Compound & Space group & System & Method & Remark & Result \\
\hline
amorphous In-Ga-Zn oxide (In:Ga:Zn = 2:1:2) & - & O atom (bonded to 3 In at 2.07 to 2.09 Å), defect-free, quenched sample 5 & LAK on r2SCAN geometries & such values missed their lab check; a learned potential made the glass & ¹⁷O quadrupole coupling C_Q (eQV_zz/h) 3.06 MHz \\
hafnium orthosilicate (HfSiO₄) & I4₁/amd, #141 & point defect Ni(Hf), charge -1, spin 3/2, about Cs symmetry, nucleus: O with 1 Si at 1.62 Å, 1 Ni at 1.99 Å and 1 Hf at 2.20 Å, 1.99 Å from the atom with the most spin & r2SCAN on HSE06 geometries & in a test radical the isotropic part was over 25% off the all-electron value & isotropic hyperfine interaction with the oxygen-17 nucleus -26.5 MHz; ¹⁷O dipolar hyperfine coupling T (A∥ = a_iso + 2T) -5.08 MHz \\
Mg adatom on Cu(111) & - & - & r2SCAN+rVV10 & this method missed its lab check on metal adatoms & adatom binding energy relative to the free atom (negative = bound) -2.058 eV \\
fluorinated bixbyite In2O3(111), with 3.4 bridging F per nm² & - & recoil ejection of InF from the surface, kick along the outward normal to the group InF as a whole with ligands that it shared with its neighbours, which has 3 In-O, 2 In-F and 2 F-In bonds to the surface and whose In lies 1.50 Å below the highest atom, 1.78 nm² cell at 0 K, one trajectory after a recoil of 12.94 eV, the departing fragment being the kicked atoms with any ligands that hung on them, less any that have broken away & r2SCAN molecular dynamics & - & surface-normal kinetic energy of the escaping fragment at 139.3 fs 1.22 eV; surface-normal kinetic energy of the escaping fragment at 178.28 fs 1.13 eV; surface-normal kinetic energy of the escaping fragment at 226.28 fs 0.59 eV; surface-normal kinetic energy of the escaping fragment at 289.28 fs 0.37 eV \\